First-principles data

Crystal  Case  Method  Remark  Shortest N–Ti bond length [Å]  Longest N–Ti bond length [Å]  Interatomic distance of the N-Si bond (substrate to adsorbate) [Å]
clean (100)-oriented TiN surface  surface N atom (bonded to 5 Ti, and to Si of the adsorbate; 0.4 Å above the adsorbate-free surface's top heavy atom) beside intact adsorbed SiBr4, surface coverage 0.86 nm⁻²  r²SCAN+rVV10  partly dissociated, with a bond stretched by over 18%; at best metastable, as a reacted form is lower  2.24  2.46  1.88